DFT results

When orthorhombic SnO (space group Cmce, no. 64) is calculated with r²SCAN+rVV10, the hole DOS effective mass is 1.4 mₑ, the effective density of states at the valence band edge at 300 K is 4.1e+19 cm^-3 and the energy separation between the two highest valence bands is 1.24 eV.

When Bi2S2BrCl (space group Pmm2) is calculated with r²SCAN+rVV10, the hole DOS effective mass is 1.7 mₑ, the effective density of states at the valence band edge at 300 K is 5.7e+19 cm^-3 and the energy separation between the two highest valence bands is 0.26 eV.

When C6H16Cl4N2Pb (space group P21/c) is calculated with r²SCAN+rVV10, the hole DOS effective mass is 1.3 mₑ, the effective density of states at the valence band edge at 300 K is 3.6e+19 cm^-3 and the energy separation between the two highest valence bands is 0.89 eV.

We ran r²SCAN+rVV10 on monoclinic P2S3 (space group P21/c, no. 14) and found that its hole DOS effective mass is 3.5 mₑ, its effective density of states at the valence band edge at 300 K is 1.7e+20 cm^-3 and its energy separation between the two highest valence bands is 0.00 eV.

When monoclinic Np(HPO3)2 (space group C2/m, no. 12) is calculated with r²SCAN+rVV10, the hole DOS effective mass is 13 mₑ, the effective density of states at the valence band edge at 300 K is 1.2e+21 cm^-3 and the VB1–VB2 splitting in the spin channel of the VBM is 0.08 eV.

When MgSb2F12 (space group C2) is calculated with r²SCAN+rVV10, the hole DOS effective mass is 17 mₑ, the effective density of states at the valence band edge at 300 K is 1.8e+21 cm^-3 and the energy separation between the two highest valence bands is 0.00 eV.

When triclinic C16H22CdN4O8 (space group P-1, no. 2) is calculated with r²SCAN+rVV10, the hole DOS effective mass is 4.0 mₑ, the effective density of states at the valence band edge at 300 K is 2e+20 cm^-3 and the energy separation between the two highest valence bands is 0.19 eV.

We ran r²SCAN+rVV10 on Sm2(C4O4)3·4H2O (space group P21/c) and found that its hole DOS effective mass is 11 mₑ, its effective density of states at the valence band edge at 300 K is 8.7e+20 cm^-3 and its energy separation between the two highest valence bands is 0.00 eV.

When AgZrCl6 (space group C2/m) is calculated with r²SCAN+rVV10, the hole DOS effective mass is 5.9 mₑ, the effective density of states at the valence band edge at 300 K is 3.6e+20 cm^-3 and the VB1–VB2 splitting in the spin channel of the VBM is 0.14 eV.

We ran r²SCAN+rVV10 on monoclinic KLiPbO2 (space group C2/m, no. 12) and found that its hole DOS effective mass is 5.0 mₑ, its effective density of states at the valence band edge at 300 K is 2.8e+20 cm^-3 and its energy separation between the two highest valence bands is 0.27 eV.

We ran r²SCAN+rVV10 on monoclinic Li2Cu2PaTe4 (space group C2/m, no. 12) and found that its hole DOS effective mass is 1.6 mₑ, its effective density of states at the valence band edge at 300 K is 4.9e+19 cm^-3 and its VB1–VB2 splitting in the spin channel of the VBM is 0.30 eV.

When AgIBr4 (space group C2/c) is calculated with r²SCAN+rVV10, the hole DOS effective mass is 13 mₑ, the effective density of states at the valence band edge at 300 K is 1.1e+21 cm^-3 and the energy separation between the two highest valence bands is 0.00 eV.